With DFT-PBEsol, we obtain for the (110) surface of Rh (Fm-3m) (13.4 Å film) a density of states within about 0.2 eV of the Fermi level of 1.509 states/eV per atom.
Calculations on the (110) MnNiAlSi surface (F-43m, No. 216) (t_film = 8.0 Å) with DFT-PBEsol yield a work function of 4.7 eV.
Calculations on the (11-20) CdHgS₂ surface (P3m1, No. 156) (t_film = 4.2 Å) with DFT-PBEsol yield a mean distance to the nearest neighbour of 2.438 Å, a distance between the film's outermost nuclei of 2.456 Å and a shortest distance between two atoms of 2.434 Å.
With DFT-r2SCAN, we obtain for ScNbSi₂ (Pmn2₁, No. 31) (remark: doubtful: it includes the strain energy of another functional's geometry) a formation energy of -0.8 eV/atom.
With HSEsol, we obtain for a neutral Cu vacancy in ScCu2InO4 (P-3m1) (32-atom cell) a calculated widest gap near the Fermi level of 1.736 eV and a calculated gap between filled and empty levels of 0.000 eV.
Calculations on the (111) bcc iron surface (Im-3m, No. 229) (t_film = 12.1 Å) with DFT-PBEsol yield a spin polarisation near the Fermi level of 18.36 % and a largest spin moment on one atom of 2.760 μB.
With DFT-PBEsol, we obtain for Al₁₀As₂Sb₅P₃ (Pm, No. 6) a density of 3.722 g/cm³, a mean distance to the nearest neighbour of 2.475 Å, a lattice constant a of 7.162 Å, a lattice constant b of 4.147 Å, a lattice constant c of 17.01 Å and a β of the conventional cell of 98.00 °.
Calculations on the (010) SnGeSi surface (Cm, No. 8) (H-terminated 4.2 Å slab) with revPBE+D3(BJ) yield an ionization energy of 5.0 eV.
With DFT-PBEsol, we obtain for Nb2OSi (C2) a bulk modulus of 207 GPa.
With PBE+D3(BJ), we obtain for CeLaTe₆ (Amm2, No. 38) a volume of 30 Å³/atom.
Calculations on Ti2AlAs (Imm2) with DFT-PBE yield a lattice constant a of 3.432 Å, a lattice constant b of 7.949 Å, a lattice constant c of 4.916 Å, a density of 4.894 g/cm³, a mean distance to the nearest neighbour of 2.608 Å and a shortest distance between two atoms of 2.599 Å.
Calculations on a neutral nitrogen vacancy (VN) (next to 1 Nb and 5 Ti) in Ti₄NbN₅ (C2/m, No. 12) (30-atom supercell, referenced to the pure elements) with DFT-r2SCAN yield a formation energy of 2.8 eV.
With DFT (LDA), we obtain for Hf₃Se₅S (P31m, No. 157) a mean electron effective mass of 0.46 m_e.
Calculations on W₂Mo₂SSe₇ (P3m1, No. 156) with PBE0@PBE yield a calculated widest gap near the Fermi level of 1.707 eV and a calculated gap between filled and empty levels of 1.707 eV.
Calculations on a (10-10)-oriented surface of ZrN (zirconium nitride) (P6₃/mmc, No. 194) (t_film = 8.2 Å) with DFT (LDA) yield a density of states within about 0.2 eV of the Fermi level of 0.383 states/eV per atom.
Calculations on NaLiNb₂O₆ (R3, No. 146) with DFT-PBEsol yield a volume of 11 Å³/atom.
Calculations on a zinc-for-beryllium substitution (ZnBe) (13-fold site) in CdBe₄Au₃ (R3, No. 146) (dopant: Zn, 25%) with DFT-PBE yield a density of states within about 0.4 eV of the Fermi level of 0.226 states/eV per atom.
With rev-vdW-DF2, we obtain for a sheet of α-SnSe (Pnma) (2 layers) a hole mass (harmonic mean over directions) of 0.190 m_e.
With DFT-HSE06, we obtain for a (110) slab of AlAs (aluminum arsenide) (ca. 8 Å thick) a calculated band gap of 1.8 eV.
Calculations on the (100) Ru₂GeSi surface (P2₁, No. 4) (t_film = 4.8 Å) with DFT-PBE (remark: doubtful: it includes the strain energy of another functional's geometry) yield a surface energy of 1.6 J/m2.
Calculations on FeNi₂ (P2/m, No. 10) with PET-OMat-S (machine-learned potential) yield a formation energy of 0.0 eV/atom.
Calculations on the (100) alpha-cristobalite-like carbon dioxide surface (t_film = 8.0 Å) with DFT (LDA) yield a mean distance to the nearest neighbour of 1.305 Å, a distance between the film's outermost nuclei of 7.051 Å and a shortest distance between two atoms of 1.188 Å.
Calculations on zinc blende aluminum phosphide (F-43m, No. 216) with DFT-r2SCAN yield a volume of 20 Å³/atom.
With DFT-PBEsol, we obtain for a carbon-for-nitrogen substitution (CN) (next to 1 Ge and 2 Sn) in Sn₃Ge₃N₈ (P-6, No. 174) (1 out of 16) a net spin moment of the cell of 1 μB and a largest spin moment on one atom of 0.368 μB.